DFT (r2SCAN) run on Mg3Pt2PdGa3 (#157), V_Pt⁰ center, 27-atom cell finished: N(E) within ~0.4 eV of E_F = 0.317 states/eV per atom
PET-MAD-S 1.6+D3(BJ) (machine-learned potential) run on digallium pentatelluride (#87) finished: volume per atom = 31.1 A^3/atom
DFT (r2SCAN) run on Ag2CdSiSe2Te2 (#5), B_Si center, 1 in 4 finished: a-axis length = 13.61 Å, cell length b = 6.005 Å, c = 5.989 Å, average distance from the impurity site to the 4 nearest atoms = 2.197 Å, relative change in mean atomic volume = -2.591 %
hybrid DFT (HSE06) run on WRh3 (P63/mmc), Sn substituting for W, 1 in 6 finished: N(E) within ~0.4 eV of E_F = 0.519 states/eV per atom